rev-vdW-DF2 predicts that the reaction Ni(tmeda)Cl* → NiCl* + tmeda* on Al/Ni-terminated NiAl(110) (tmeda: tetramethylethylenediamine) has a TS Ni···N distance (bond cleavage) of 2.96 Å, a TS imaginary mode frequency with a frozen slab (absolute value) of 45 cm-1, a Q_ads^TS (Bader, net) of -1.21 e and a ZPE correction to Ea,fwd of -0.04 eV.
rev-vdW-DF2 gives the reaction Ni(iPr-dad)2* → Ni(iPr-dad)* + iPr-dad* on Ni-terminated δ-Ni2Si(100) (axes b < a < c) (iPr-dad: 1,4-diisopropyl-1,4-diazabutadiene) a TS Ni···N distance (bond cleavage) of 2.58 Å, a TS imaginary mode frequency with a frozen slab (absolute value) of 76 cm-1, a Q_ads^TS (Bader, net) of -0.22 e and a ZPE correction to Ea,fwd of 0.02 eV.
rev-vdW-DF2 predicts that surface decomposition of Ni(NO)* to Ni* + NO* on the mixed Ni/Si termination of NiSi(111) (remark: the surface itself rearranges) has a TS Ni···N distance (bond cleavage) of 2.11 Å, a TS imaginary mode frequency with a frozen slab (absolute value) of 80 cm-1, a Q_ads^TS (Bader, net) of -2.06 e and a ZPE correction to Ea,fwd of -0.03 eV.
rev-vdW-DF2 gives the reaction Ni(dmap)2* → Ni(dmap)* + dmap* on Si-terminated NiSi2(111) (dmap: 1-dimethylamino-2-propoxide) a TS Ni···N distance (bond cleavage) of 2.08 Å, a TS imaginary mode frequency with a frozen slab (absolute value) of 50 cm-1, a Q_ads^TS (Bader, net) of -0.33 e and a ZPE correction to Ea,fwd of -0.05 eV.